Computed values

| Compound | Symmetry | Method | Bulk elastic modulus [GPa] | measured |
|---|---|---|---|---|
| arsenic | P21/c | vdW-DF2 | 22 | As (R-3m): bulk modulus 59 GPa |